First-principles data

DFT-r2SCAN run on Ba2AuIn3Al4 (P-4m2), neutral In-on-Al antisite (site 2 of 3), 30-atom cell finished: average outward breathing displacement of the defect's nearest neighbours = 0.088 Å, maximum host-atom displacement Δr_max = 0.093 Å
DFT-r2SCAN run on Pt₆HfSc (P4/mmm, no. 123), V_Pt⁰ defect (next to 4 Hf and 8 Pt), 32-atom cell finished: average outward breathing displacement of the defect's nearest neighbours = -0.044 Å, maximum host-atom displacement Δr_max = 0.064 Å
DFT-r2SCAN run on Cd4ZnSe2Te3 (Imm2), neutral Cd vacancy (site 3 of 4), 30-atom cell finished: average outward breathing displacement of the defect's nearest neighbours = -0.248 Å, maximum host-atom displacement Δr_max = 0.296 Å
DFT-r2SCAN run on ZnMg₃O₄ (Imm2, no. 44), V_Zn⁰ defect, 32-atom cell finished: average outward breathing displacement of the defect's nearest neighbours = 0.132 Å, maximum host-atom displacement Δr_max = 0.169 Å
DFT-PBEsol run on Ir₃Y (C2/m, no. 12), V_Ir⁰ defect (site 1 of 3), 36-atom cell finished: average outward breathing displacement of the defect's nearest neighbours = -0.060 Å, maximum host-atom displacement Δr_max = 0.175 Å
DFT-r2SCAN run on BiPd₉Hf₂ (P4/mmm, no. 123), Bi_Pd⁰ defect (site 1 of 4), 24-atom cell (remark: doubtful: the cell, or its vacuum, may be too small for this result) finished: average outward breathing displacement of the defect's nearest neighbours = 0.080 Å, maximum host-atom displacement Δr_max = 0.203 Å
DFT-PBEsol run on SnAuCo₂ (Pmmm, no. 47), Sn_Au⁰ defect, under +1% of biaxial strain in the (100) plane ({110} on the underlying tetragonal axes), 32-atom cell finished: average outward breathing displacement of the defect's nearest neighbours = 0.004 Å, maximum host-atom displacement Δr_max = 0.103 Å
DFT-r2SCAN run on Rh₃IrCa₂ (R3̄m, no. 166), V_Rh⁰ defect, 24-atom cell finished: average outward breathing displacement of the defect's nearest neighbours = 0.040 Å, maximum host-atom displacement Δr_max = 0.082 Å
DFT-r2SCAN run on ZnPd₄Ti₂Mg (R3̄m, no. 166), V_Pd⁰ defect (14-fold site), 32-atom cell finished: average outward breathing displacement of the defect's nearest neighbours = -0.016 Å, maximum host-atom displacement Δr_max = 0.106 Å
DFT-r2SCAN run on WTi₃ (Cmcm, no. 63), W_Ti⁰ defect (14-fold site), 32-atom cell (remark: doubtful: a label or description may not fit the structure that was computed) finished: average outward breathing displacement of the defect's nearest neighbours = -0.027 Å
DFT-r2SCAN run on PdCo₈ (I4/mmm, no. 139), Pd_Co⁰ defect (next to 11 Co and 1 Pd), 27-atom cell finished: average outward breathing displacement of the defect's nearest neighbours = 0.046 Å, maximum host-atom displacement Δr_max = 0.061 Å
DFT-r2SCAN run on Ir₂TaZr (P4/mmm, no. 123), Ir_Zr⁰ defect, 32-atom cell finished: average outward breathing displacement of the defect's nearest neighbours = -0.109 Å, maximum host-atom displacement Δr_max = 0.240 Å
DFT-r2SCAN run on AlPdTi (P6₃/mmc, no. 194), V_Al⁰ defect, 36-atom cell finished: average outward breathing displacement of the defect's nearest neighbours = -0.136 Å, maximum host-atom displacement Δr_max = 0.663 Å
DFT-r2SCAN run on Al₄Ga₂InP₇ (Imm2, no. 44), V_P⁰ defect (site 6 of 7), 28-atom cell finished: average outward breathing displacement of the defect's nearest neighbours = -0.220 Å, maximum host-atom displacement Δr_max = 0.405 Å
DFT-r2SCAN run on Sn₃Rh₄Sr₂Sb (P4̄m2, no. 115), Sb_Rh⁰ defect (site 2 of 3), 30-atom cell finished: average outward breathing displacement of the defect's nearest neighbours = 0.199 Å, maximum host-atom displacement Δr_max = 0.521 Å
DFT-PBEsol run on Zn₂Rh₄HfMg (P4/mmm, no. 123), V_Hf⁰ defect, 32-atom cell finished: average outward breathing displacement of the defect's nearest neighbours = -0.105 Å, maximum host-atom displacement Δr_max = 0.106 Å
DFT-r2SCAN run on Zr₄SiC₂ (P2₁/m, no. 11), V_Si⁰ defect, 28-atom cell finished: average outward breathing displacement of the defect's nearest neighbours = -0.083 Å, maximum host-atom displacement Δr_max = 0.221 Å
DFT-r2SCAN run on ScPt2Zn (I4/mmm), neutral Zn-on-Sc antisite, 32-atom cell finished: average outward breathing displacement of the defect's nearest neighbours = -0.041 Å, maximum host-atom displacement Δr_max = 0.051 Å
DFT-PBEsol run on Ga₄PAs₃ (Pm, no. 6), As_P⁰ defect (site 2 of 2), 32-atom cell finished: average outward breathing displacement of the defect's nearest neighbours = 0.056 Å, maximum host-atom displacement Δr_max = 0.068 Å
DFT-r2SCAN run on Ga₃Ca₅ (Fmmm, no. 69), V_Ca⁰ defect (site 1 of 3), 32-atom cell finished: average outward breathing displacement of the defect's nearest neighbours = -0.035 Å, maximum host-atom displacement Δr_max = 0.207 Å
DFT-HSE06 run on Zn6S3Se2Te (Cm), neutral Zn vacancy (next to 1 S, 1 Se and 2 Te), 36-atom cell finished: average outward breathing displacement of the defect's nearest neighbours = -0.247 Å, maximum host-atom displacement Δr_max = 0.583 Å
DFT-r2SCAN run on Ga₂InP₂Sb (Cm, no. 8), P_In⁰ defect, 36-atom cell finished: average outward breathing displacement of the defect's nearest neighbours = -0.069 Å, maximum host-atom displacement Δr_max = 0.130 Å
DFT-r2SCAN run on La2Ni2Sn (P4/mbm), neutral La vacancy, 30-atom cell finished: average outward breathing displacement of the defect's nearest neighbours = -0.133 Å, maximum host-atom displacement Δr_max = 0.297 Å
DFT-r2SCAN run on Bi₃Sr₇O₂ (I4/mmm, no. 139), V_O⁰ defect, 24-atom cell finished: average outward breathing displacement of the defect's nearest neighbours = 0.074 Å, maximum host-atom displacement Δr_max = 0.123 Å
DFT-PBEsol run on Sn₄Fe₃ (C2/m, no. 12), V_Sn⁰ defect (site 1 of 2), 28-atom cell finished: average outward breathing displacement of the defect's nearest neighbours = 0.058 Å, maximum host-atom displacement Δr_max = 0.361 Å
DFT-r2SCAN run on CuAg₅Mg₂ (Pbam, no. 55), Ag_Mg⁰ defect, 32-atom cell finished: average outward breathing displacement of the defect's nearest neighbours = 0.003 Å, maximum host-atom displacement Δr_max = 0.025 Å
DFT-r2SCAN run on ZnCd₃Se₃Te (Pmm2, no. 25), V_Cd⁰ defect (site 3 of 3), 32-atom cell finished: average outward breathing displacement of the defect's nearest neighbours = -0.168 Å, maximum host-atom displacement Δr_max = 0.231 Å
r2SCAN+rVV10 run on Ge₄Se₃Te (Pm, no. 6), Se_Te⁰ defect, 32-atom cell finished: average outward breathing displacement of the defect's nearest neighbours = -0.129 Å, maximum host-atom displacement Δr_max = 0.146 Å
DFT-r2SCAN run on AgInGeSe4 (I-4), neutral In vacancy, 35-atom cell finished: average outward breathing displacement of the defect's nearest neighbours = -0.658 Å, maximum host-atom displacement Δr_max = 1.084 Å
DFT-r2SCAN run on NiSc₂Mg (P4/mmm, no. 123), Sc_Ni⁰ defect, 32-atom cell finished: average outward breathing displacement of the defect's nearest neighbours = 0.205 Å, maximum host-atom displacement Δr_max = 0.266 Å
DFT-r2SCAN run on ZrHfCS (P3̄m1, no. 164), V_C⁰ defect (next to 6 Hf), 32-atom cell finished: average outward breathing displacement of the defect's nearest neighbours = 0.057 Å, maximum host-atom displacement Δr_max = 0.059 Å
r2SCAN+D3(BJ) run on MoTiV₂S₈ (Pmm2, no. 25), v_S⁰ defect (next to 2 Ti and 1 V), 24-atom cell finished: average outward breathing displacement of the defect's nearest neighbours = 0.221 Å, maximum host-atom displacement Δr_max = 0.559 Å